First-principles data

amorphous indium gallium zinc oxide with an atomic ratio of In:Ga:Zn = 2:2:1, O atom (bonded to 2 In, 1 Ga and 1 Zn at 1.87 to 2.61 Å), defect-free, melt-quenched sample 8
functional: r2SCAN meta-GGA
remark: such values missed their lab check; a learned potential made the glass
nuclear quadrupole coupling constant C_Q of ¹⁷O: -2.76 MHz
EFG asymmetry parameter η: 0.66

Os (P6_3/mmc), Pd substituting for Os at the I2 intrinsic stacking fault on (0001)
functional: r2SCAN meta-GGA
Bader charge of Pd at the site nearest the fault plane: -0.17 e
nearest-neighbour distance of Pd at the site closest to the fault plane: 2.718 Å
net atomic charge of Pd from Bader analysis, far from the fault: -0.18 e
distance between Pd and its closest neighboring atom, far from the fault: 2.703 Å
V_rel (far from the fault): 0.6 Å^3

4H-SiC, (B_C + O_i) complex, ground-state structure at each charge state q
functional: r2SCAN meta-GGA
remark: not checked against measurements
lowest principal elastic dipole moment at charge +1 and EF = Ev (positive sign: defect expands the lattice): 6.0 eV
median eigenvalue of Pij for q = +1 and EF = Ev (positive = lattice expansion): 18.0 eV
P1 in the +1 charge state for EF = Ev (elastic dipole principal values ordered P1 ≥ P2 ≥ P3, positive for dilatation of the crystal): 29.0 eV

pristine α-Al2O3(0001), surface O atom (bonded to 3 Al, and to Ta of the adsorbate; level with the adsorbate-free surface's top heavy atom; one of 3 alike) beside intact adsorbed TaCl5, θ = 0.73 nm⁻²
functional: HSE06 ΔSCF on r²SCAN+rVV10 geometries
remark: its lab check passed, but had no case like this
oxygen 1s ionisation energy referred to the adsorbate-free surface's vacuum level after calibration against a single measured line: 536.32 eV
oxygen 1s core-electron binding energy shift (ΔCEBE) from the same level in the substrate: 1.08 eV

Ti2SnC MAX phase (P6_3/mmc)
functional: PBEsol + Boltzmann transport
remark: the same calculation in r2SCAN missed its lab check
phonon-limited electrical resistivity along a at 295 K: 10.6 μΩ cm
ρph along the c axis at 295 K: 24.1 μΩ cm
direction-averaged phonon-limited resistivity at 295 K: 13.0 μΩ cm

electron-induced loss of a singly charged bromine cation from gas-phase FeBr(CO) leaving neutral Fe(CO) and 2 free electrons
functional: CCSD(T)//ωB97X-D3(BJ)
remark: not checked against measurements; a ground state's spin is unsure
Eth (thermochemical, 0 K): 16.04 eV

gas-phase dissociation InF3(SMe2)⁻ → InF2(SMe2)⁻ + F
functional: ωB97M-V//ωB97X-D3(BJ)
remark: not checked against measurements
energy change on dissociation at 0 K: 3.50 eV

wurtzite GaN with 16.7% Sc on the cation sublattice, zero pressure, one Ga40Sc8N48 SQS
functional: r²SCAN+rVV10
mean qB(Ga): 1.65 e
mean qB(Sc): 1.90 e
mean qB(N): -1.69 e

an O vacancy in amorphous InGaZnO4, 168-atom sample no. 5
functional: r²SCAN + transition-state theory
remark: a learned potential made the glass; not checked against measurements; corrected for the glass's own relaxation
log10 diffusion coefficient (cm²/s) of the defect with charge +2 at T = 100 °C: -17.8
log10 diffusion coefficient (cm²/s) of the defect with charge +2 at T = 200 °C: -14.4
log10 diffusion coefficient (cm²/s) of the defect with charge +2 at T = 300 °C: -12.1
log10 diffusion coefficient (cm²/s) of the defect with charge +2 at T = 400 °C: -10.5

Cu(111) slab, initially bare, with H surface coverage of 9.1 atoms per square nanometre, removal of one surface atom as CuH(g), surface unit cell of 0.66 nm²
functional: rev-vdW-DF2//r²SCAN+rVV10
remark: not checked against measurements; an upper bound
ΔE_rem (minimum over sites found, any ligands supplied by the surface): 3.65 eV

amorphous indium gallium zinc oxide with an atomic ratio of In:Ga:Zn = 2:3:1, Zn atom (neighbours O at 1.95, 2.11, 2.15, 2.26 and 2.38 Å; H at 1.76 Å; nearest metal Ga at 3.08 Å; 1.76 Å from the defect) at interstitial H (charge 0; as H on metal; nearest metals Zn at 1.8 Å, Ga at 2.6 Å, Ga at 2.7 Å, Ga at 2.9 Å and Zn at 3.1 Å)
functional: r2SCAN meta-GGA
remark: a learned potential made the glass; the isotropic part lacks core polarization; this form is never the stable one in HSE06
⁶⁷Zn isotropic hf coupling: 22.7 MHz
principal ⁶⁷Zn HFCC (smallest in magnitude): 11.3 MHz
intermediate-magnitude principal value of the ⁶⁷Zn hyperfine tensor: 17.2 MHz
largest-magnitude principal value of the ⁶⁷Zn hyperfine tensor: 39.6 MHz

gas-phase dissociative electron attachment e⁻ + AlCpMe2 → AlCpMe + CH3⁻
functional: CCSD(T)//ωB97X-D3(BJ)
remark: not checked against measurements
Eth (thermochemical, 0 K): 3.24 eV

elementary step Si2Cl6_ad → 2 SiCl3_ad on Si-terminated Mo5Si3(110)
functional: r²SCAN+rVV10//rev-vdW-DF2
remark: the same calculation in rev-vdW-DF2 missed its lab check; the path may rise further; a lower path, on which other bonds change too, may exist; only an estimate, as no saddle converged
activation energy (Ea) relative to the adsorbed reactant state: 0.68 eV
transition-state energy relative to the gas-phase reactant: 0.13 eV

amorphous In-Ga-Zn oxide (In:Ga:Zn = 1:3:6), O atom (bonded to 2 Ga and 2 Zn; 2.51 Å from the defect) at an O vacancy (charge +2; the missing O was bonded to 1 Ga and 2 Zn; nearest metals Zn at 1.9 Å, Ga at 2.4 Å, Zn at 2.5 Å, Ga at 2.8 Å and Zn at 3.6 Å)
functional: HSE06 on r²SCAN geometries
remark: such values missed their lab check; a learned potential made the glass
nuclear quadrupole coupling constant C_Q of ¹⁷O: 2.45 MHz

amorphous phase of Si4O5N2, reaction Si-O + H2O → Si-OH + H-O of one molecule with one Si-O bond, on average for 3 bonds taken as representative
functional: rev-vdW-DF2 on r²SCAN+rVV10 geometries
remark: barely checked against measurements; a learned potential made the glass; probably about 0.2 eV too low, to judge by coupled cluster on molecules; at some sites the attacked bond doesn't fully break; at some sites a higher saddle may lie on the way
barrier height ΔE‡ relative to the infinitely separated molecule and glass: 1.61 eV
activation energy relative to the molecule's lowest-energy state next to the bond: 1.90 eV

amorphous SiO2 with one OH group per six Si atoms (Si36O75H6 model), reaction Si-OH + H2O → Si-OH + H2O of one molecule with one Si-OH bond, at one Si–O–H site with a 116° angle, chosen for a low-energy product, scissile bond 1.62 Å, 4 O on the attacked Si, 1 H and 1 Si on the leaving O
functional: rev-vdW-DF2 on r²SCAN+rVV10 geometries
remark: the same calculation in r2SCAN+rVV10 missed its lab check on reaction energies; the glass is a bond-switching model; an exchange, so it measures only a rearrangement of the glass
reaction energy (relative to the gas-phase molecule and pristine glass, by-product in the gas phase, negative if exothermic): -0.08 eV

addition reaction WO2Cl2 + Si2H6 → W(SiH3O)2Cl2 in the gas phase
functional: ωB97M-V//ωB97X-D3(BJ)
remark: spin-contaminated
Eckart κ(T) at T = 100 °C for the highest TS of the reaction on the singlet surface: 1.1
Eckart κ(T) at T = 200 °C for the highest TS of the reaction on the singlet surface: 1.1
Eckart κ(T) at T = 300 °C for the highest TS of the reaction on the singlet surface: 1.1
Eckart κ(T) at T = 400 °C for the highest TS of the reaction on the singlet surface: 1

OH-terminated α-cristobalite SiO2(101) bearing 4.9 single Si–OH groups per square nanometer, surface O atom (bonded to Si, and to Si of the adsorbate; 0.3 Å below the adsorbate-free surface's top heavy atom) beside the adsorbed product of the step O-SiMe3* + O3 → O-SiMe2(OOOMe)* (earlier: SiMe3(NMe2) binds at O-H and loses NMe2 as HNMe2), θ = 0.61 nm⁻²
functional: PBEsol ΔSCF on r²SCAN+rVV10 geometries
remark: its lab check passed, but had no case like this; the product may have lower forms
oxygen 1s ionisation energy referred to the adsorbate-free surface's vacuum level after calibration against a single measured line: 537.84 eV
oxygen 1s core-electron binding energy shift (ΔCEBE) from the same level in the substrate: -0.10 eV

an isolated pair of neutral Al and Au atoms, lowest electronic state found, spin-unrestricted
functional: scalar-relativistic r²SCAN
expectation value of the S² operator with the atoms 1.2 Å apart: 2.01
expectation value of the S² operator with the atoms 1.3 Å apart: 0.00
expectation value of the S² operator with the atoms 1.4 Å apart: 0.00
expectation value of the S² operator with the atoms 1.5 Å apart: 0.00
expectation value of the S² operator with the atoms 1.6 Å apart: 0.00
expectation value of the S² operator with the atoms 1.8 Å apart: 0.00

the gas-phase reaction Ru(EtCp)(dmpd) + Si(OH)4 → Ru(OSi(OH)3)(dmpd) + EtCpH, second reactant: a molecular model of a silanol, in a model with no Si-H; surface modeled: silica; EtCpH: 1-ethylcyclopentadiene, dmpd: 2,4-dimethylpentadienyl
functional: ωB97X-D3(BJ)
r(Ru–C) of the reacting bond in the first reactant: 2.18 Å
MBO of the reacting Ru–C bond in reactant 1: 2.23
Hirshfeld charge of Ru in the first reactant: 0.34 e
separation between the H and O atoms of the second reactant's reacting bond: 0.96 Å
MBO of the reacting H–O bond in reactant 2: 0.94

LiTaO3 (R3c), LiNbO3 prototype, fully relaxed shear in the (11-20)[1-100] slip system
functional: RPBE
shear component of the Cauchy stress at an imposed shear strain of 14%: 6.83 GPa

LuPd2Si (Pnma), r²SCAN geometry, cell setting with c < b < a
functional: r2SCAN meta-GGA
resistivity–mean free path product for transport along a, constant-λ approximation: 35.3 ×10⁻¹⁶ Ω m²
product of bulk resistivity and electron mean free path for current along b, with constant mean free path: 18.7 ×10⁻¹⁶ Ω m²
(ρ₀λ)_c, constant mean free path: 43.8 ×10⁻¹⁶ Ω m²
ρ0λ from the directionally averaged conductivity in the constant-mean-free-path approximation: 28.7 ×10⁻¹⁶ Ω m²

wurtzite AlN with 33.3% Gd on the cation sublattice, (0001) film, +2% biaxial strain, one Al32Gd16N48 SQS
functional: r2SCAN meta-GGA
remark: not checked against measurements
lattice constant a: 3.423 Å
unit-cell dimension along the c axis: 5.146 Å

hydroxylated m-HfO2(-111) with terminal and bridging OH coverages of 2.3 and 2.3 nm⁻², Br atom (in Br3Hf; bonded to Hf, and to Hf of the surface; Br-Hf 2.75 Å, Br-surface Hf 2.88 Å) of the adsorbed product of the step O-H* + HfBr4 → O-HfBr3* + HBr, θ = 0.76 nm⁻²
functional: r²SCAN+rVV10
remark: the product may have lower forms
z coordinate relative to the highest non-hydrogen atom of the slab without adsorbate: 1.1 Å